ordered InGa0.5Al0.5O3 [No. 187] by DFT (PBEsol) => elastic stiffness constant C33 298.1 GPa, elastic stiffness constant C44 101.9 GPa, Hill-averaged Poisson ratio 0.311, longitudinal acoustic velocity (polycrystalline average) 6.965 km s⁻¹, polycrystalline shear wave velocity 3.647 km s⁻¹, θ_D^el 541.9 K
Os2BaO6 [No. 162] by DFT (PBEsol) => elastic stiffness constant C33 90.43 GPa, elastic stiffness constant C44 32.75 GPa, Hill-averaged Poisson ratio 0.358, longitudinal acoustic velocity (polycrystalline average) 4.279 km s⁻¹, polycrystalline shear wave velocity 2.010 km s⁻¹, θ_D^el 273.8 K
InMnGaF6 [P312] by DFT (PBEsol) => elastic stiffness constant C33 34.49 GPa, elastic stiffness constant C44 10.07 GPa, max. atomic spin moment m_s 4.352 μ_B, Hill-averaged Poisson ratio 0.360, longitudinal acoustic velocity (polycrystalline average) 3.629 km s⁻¹, polycrystalline shear wave velocity 1.699 km s⁻¹
Cr3Ta4 [No. 139] by DFT (r2SCAN) => elastic stiffness constant C33 348.9 GPa, elastic stiffness constant C44 26.68 GPa, Hill-averaged Poisson ratio 0.413, longitudinal acoustic velocity (polycrystalline average) 4.512 km s⁻¹, polycrystalline shear wave velocity 1.740 km s⁻¹, θ_D^el 237.5 K